Computed values

## LiH(100) with a Ga(111) overlayer
r2SCAN+rVV10 results
shortest distance across: 1.73 Å
interface dipole: 1.64 eV

## CuSrSF (P4/nmm)
r²SCAN results
energy of formation: -2.31 eV/atom

## Mo(110) on HfC(001)
r2SCAN+rVV10 results
work of separation: 3.44 J/m²
work of adhesion (at most twice the metal's surface energy): 3.44 J/m²
contact angle: 88.8 degrees
spacing: 1.77 Å

## Co2Fe5B2 (I41/amd)
r²SCAN results
density: 7.68 g/cm³
cohesive energy: 5.24 eV/atom
states at Fermi level: 0.371 per eV per atom

## interface of β-Ga1.75In0.25O3 with β-AlGaO3, strained to β-Al0.25Ga1.75O3 (001)
a dielectric-dependent hybrid with spin–orbit coupling results
electron barrier from the first layer into the second: 1.13 eV
calculated first layer's gap: 4.90 eV
calculated second layer's gap: 6.11 eV

## Ta6CN2 (P-31c)
r2SCAN+rVV10 results
work of adhesion to Mg(0001) by r2SCAN+rVV10: 3.39 J/m²

## Ba5Nb4O15(0001) with a Li2O(111) overlayer
r2SCAN+rVV10 results
work of separation: 1.04 J/m²
shortest distance across: 1.88 Å
interface dipole: 1.12 eV

## InSb(111)A/CaMg2Bi2(0001) interface
r2SCAN+rVV10 with HSE06 band edges results
valence offset (film less substrate): -0.720 eV
conduction offset (film less substrate): -1.20 eV

## KMgF3(110)/monoclinic Ga2O3(100) interface
r2SCAN+rVV10 with HSE06 band edges results
valence offset (film less substrate): -3.50 eV
conduction offset (film less substrate): 2.13 eV

## tetragonal BaTiO3(100)/Ge(100) interface
r2SCAN+rVV10 with HSE06 band edges results
valence offset (film less substrate): -3.08 eV
conduction offset (film less substrate): -0.470 eV
lab value: the interface of Ge with BaTiO3: conduction band offset 0.1 eV (in size, approximate; epitaxial a-axis film on Ge with half-monolayer Sr template)

## Pt3Be on amorphous Al2O3
r2SCAN with HSE06 band edges results
remark: a learned potential made the glass; doubtful
hole barrier: 3.16 eV

## P42/mnm ZnF2(100) on Fd-3m Si(100), fit 3
r2SCAN+rVV10 results
work of separation: 1.35 J/m²
shortest distance across: 1.67 Å
interface dipole: -0.296 eV

## Si(110) with a RbNdS2(10-11) overlayer
r2SCAN+rVV10 results
work of separation: 0.974 J/m²
shortest distance across: 2.22 Å
interface dipole: -2.55 eV

## β-Ga2O3/β-Al1.5Ga0.5O3 on β-Al0.25Ga1.75O3(010)
a dielectric-dependent hybrid with spin–orbit coupling results
electron barrier from the first layer into the second: 1.46 eV
calculated first layer's gap: 5.11 eV
calculated second layer's gap: 6.71 eV

## SrZn2As2(0001)/cubic CdS(111)A interface
r2SCAN+rVV10 with HSE06 band edges results
valence offset (film less substrate): 1.77 eV
conduction offset (film less substrate): 0.749 eV

## monolayer WSSe (S side down) on Au(111)
r2SCAN+rVV10 results
unrelaxed work of separation: 0.609 J/m²
spacing: 2.85 Å
work function of the contact: 5.25 eV
change of vacuum level on adding the sheet: -1.29 eV